We ran rev-vdW-DF2//r2SCAN+rVV10 on the etch step *NiF + *F → NiF2(g) (the Ni is an adatom, and takes F from the terrace) on NiAl(110) with 1.1 F per nm² on the terrace (0.92 nm² slab cell) (remark: not checked against measurements; its electronic state is in doubt) and found that its reaction energy to the adsorbed products, before desorption is 0.17 eV and its reaction energy to the adsorbed product in its lowest form found is -0.08 eV.
When the surface reaction Ti(CH$_3$)F$_3$* + H* → TiF$_3$* + CH$_4$* on the Al-terminated Al$_3$Ti(110) surface is calculated with r2SCAN+rVV10//rev-vdW-DF2 (remark: this method puts whole depositions too far uphill; may include the slab's own magnetism), the ΔE$_r$ (each adsorbed species calculated separately) is 0.10 eV.